DFT results

Q: What does DFT-r2SCAN give for Ag_{Sb}× (site 1 of 2) in silver antimony telluride (AgSbTe2) in P-3m1 (36-site supercell)?
A: The mean outward NN displacement Δr around the defect is -0.070 Å and the largest displacement of a host atom is 0.124 Å.

Task: estimate the PET-OMAD-S (machine-learned potential) result for V_{Sb}× in LaYSbTe in R3m (pure-element reservoirs, 28-atom supercell).
Answer: ΔEf 2.89 eV

Task: estimate the DFT-r2SCAN result for Bi_{Sc} in BaScO3 in Pm-3m (1 of 8 replaced).
Answer: D(E) averaged from about 0.4 eV below to about 0.4 eV above EF 0.862 states/eV per atom

Q: What does DFT-r2SCAN give for Li_{i}× in gadolinium fluorosulfide (GdSF) in P4/nmm (pure-element reservoirs, 24-atom supercell)?
A: The ΔEf is 0.85 eV.

Task: estimate the DFT-PBEsol result for Ni_{Sb}× in Ba3NiSb2O9 in P-3m1 (pure-element reservoirs, 30-atom supercell).
Answer: ΔEf 3.96 eV

Task: estimate the DFT-r2SCAN result for the (11-20) surface of BaTaRhO6 in P312 (7.9 Å film).
Answer: calculated band gap 0.28 eV

Q: What does HSE06+D3 give for an isolated sheet of YHBrI in P6_3mc (4-layer stack)?
A: The calculated minimum direct energy gap is 3.887 eV.

Task: estimate the DFT-r2SCAN result for the (10-10) surface plane of Sc2HfB6 in P6/mmm (9.4 Å thick film).
Answer: work function φ 3.75 eV

Q: What does DFT (LDA) give for MgZr2As2 in P4/mbm?
A: The D(E) averaged from about 0.2 eV below to about 0.2 eV above EF is 0.543 states/eV per atom.

Task: estimate the DFT (LDA) result for the (010) surface plane of Si2CGe in C2/m (5.3 Å thick film).
Answer: work function φ 4.67 eV

Q: What does PBE0@PBE give for the (100) surface of K2HOBr in P21/m (6.3 Å film)?
A: The calculated minimum direct energy gap is 5.544 eV.

Task: estimate the DFT-r2SCAN result for Ni_{Co}× in ZrCoNiZn in F-43m (pure-element reservoirs, 32-atom supercell) (remark: doubtful: it includes the strain energy of another functional's geometry).
Answer: ΔEf -1.99 eV

Task: estimate the PET-MAD-S 1.6 (machine-learned potential) result for Y3In3ZrTe8 in R-3m.
Answer: Hill shear modulus 20.63 GPa, modulus of elasticity (Hill average) 50.02 GPa, C11 58.22 GPa, C12 13.47 GPa, C13 16.83 GPa and C33 50.40 GPa

Task: estimate the DFT-HSE06 result for In_{Ag}× in Ag2InNiF8 in P2/m (pure-element reservoirs, 24-atom supercell) (remark: doubtful: it includes the strain energy of another functional's geometry).
Answer: ΔEf -5.86 eV

Q: What does DFT-PBEsol give for the (101) surface of Hf2MnB2 in P4/mbm (8.7 Å film)?
A: The D(E) averaged from about 0.2 eV below to about 0.2 eV above EF is 0.559 states/eV per atom, the electron spin polarization in an energy window around EF is -9.39 % and the maximum site-projected spin moment is 2.733 μB.

Task: estimate the DFT-HSE06 result for the (101) surface plane of V4MoMn5 in P4/mmm (11.2 Å thick film).
Answer: work function φ 3.81 eV

Q: What does DFT-r2SCAN give for V_{Re}× in Rb2ReBr6 in Fm-3m (36-site supercell) (remark: not the ground state)?
A: The mean outward NN displacement Δr around the defect is 0.118 Å and the largest displacement of a host atom is 0.237 Å.

Task: estimate the DFT-r2SCAN result for the (110) surface plane of Au5AgZn4 in P4/mmm (6.4 Å thick film).
Answer: D(E) averaged from about 0.2 eV below to about 0.2 eV above EF 0.293 states/eV per atom

Task: estimate the DFT-HSE06 result for Te_{P} in ordered MgSnP0.5As1.5 in C2 (1 of 4 replaced) (remark: doubtful: it includes the strain energy of another functional's geometry).
Answer: substitution energy 0.74 eV

Task: estimate the sX-LDA result for the (010) surface plane of ordered In0.5Al0.5P0.5As0.5 in Cm (6.1 Å thick film).
Answer: calculated minimum direct energy gap 0.901 eV

Task: estimate the r²SCAN+rVV10 result for Zr_{Sc} in Sc3PtGa2Al3 in P-62m (1 of 9 replaced).
Answer: D(E) averaged from about 0.4 eV below to about 0.4 eV above EF 0.281 states/eV per atom

Task: estimate the DFT-PBEsol result for V_{As}× in CdPbAs2 in I-42d (pure-element reservoirs, 32-atom supercell).
Answer: ΔEf 0.41 eV

Q: What does DFT-HSE06 give for the (11-20) surface of Al3B2As5 in R3m (3.7 Å film)?
A: The ionization potential is 5.83 eV.

Q: What does DFT-r2SCAN give for the (100) surface plane of Y2PdGe2 in P4/mbm (10.1 Å thick film)?
A: The work function φ is 3.21 eV.